Computed values

The reaction [C5H7O2]* + Mo(MeCp)(CO)2(NO) → [C5H7O2]Mo(MeCp)(CO)(NO)* + CO (Mo(MeCp)(CO)2(NO) = dicarbonyl(methylcyclopentadienyl)(nitrosyl)molybdenum) at a full inhibitor layer of acetylacetone (enol) (bound by Hacac + NH2* → C5H7O2* + NH3; 3.4 per nm²), less one molecule per cell, on a-Si₃N₄ surface bearing 4.3 NH₂ groups and 4.3 NH groups per nm² (1.16 nm² cell, gas at 10 Pa) was studied in transition-state theory on ωB97M-V//r²SCAN+rVV10 (remark: not checked against measurements; its edge-sharing tetrahedra may be unusually reactive; one patch of a glass that a learned potential made; the slab has a lower form; with estimated vibrations), where its activation energy from the local Arrhenius slope for gaseous product desorption at 250 °C equals 0.21 eV and its log10[k_des(product) (s⁻¹)] at 250 °C equals 11.8. Within transition-state theory on ωB97M-V//r²SCAN+rVV10, the reaction OH* + FC6H4NH2 → C6H5FN* + H2O on model SiOCH: methylated a-SiO₂, 2.8 Si-CH₃ nm⁻², 1.4 OH nm⁻² (1.45 nm² cell, gas at 10 Pa) (remark: not checked against measurements; one patch of a glass that a learned potential made; the slab may have a lower form; with estimated vibrations) is found to have an activation energy from the local Arrhenius slope for gaseous product desorption at 250 °C of 0.36 eV and a log10[k_des(product) (s⁻¹)] at 250 °C of 12.9. Within transition-state theory on rev-vdW-DF2//r²SCAN+rVV10, the reaction [C6H5N]H* + Hf(NEtMe)4 → [C6H5N]Hf(NEtMe)3* + HNEtMe (Hf(NEtMe)4 = tetrakis(ethylmethylamido)hafnium) at a full inhibitor layer of aniline (bound by aniline + OH* → C6H6N* + H2O; 4.2 per nm²), less one molecule per cell, on OH-terminated amorphous HfO₂ (6.7 OH nm⁻²) (1.19 nm² cell, gas at 10 Pa) (remark: not checked against measurements; one patch of a glass that a learned potential made; with estimated vibrations) is found to have an activation energy from the local Arrhenius slope for gaseous product desorption at 250 °C of 0.03 eV, a log10[k_des(product) (s⁻¹)] at 250 °C of 12.7 and a base-10 logarithm of the reactive sticking coefficient, 250 °C of -11.5. Within transition-state theory on r²SCAN+rVV10, the reaction Mo(MeCp)(CO)2(NO) → Mo(MeCp)(CO)(NO)* + CO (Mo(MeCp)(CO)2(NO) = dicarbonyl(methylcyclopentadienyl)(nitrosyl)molybdenum) at a full inhibitor layer of (dimethylamino)trimethylsilane (bound by SiMe3(NMe2) + H* → SiC3H9* + C2H7N; 2.7 per nm²), less one molecule per cell, on amorphous Al2O3 with 7.2 OH per nm² (1.11 nm² cell, gas at 10 Pa) (remark: not checked against measurements; one patch of a glass that a learned potential made; the slab has a lower form; with estimated vibrations) is found to have an activation energy from the local Arrhenius slope for gaseous product desorption at 250 °C of 0.27 eV, a base-10 logarithm of the Arrhenius A factor for release of the gaseous product from the surface, in s⁻¹, at 250 °C of 13.8 and a log10[k_des(product) (s⁻¹)] at 250 °C of 11.2.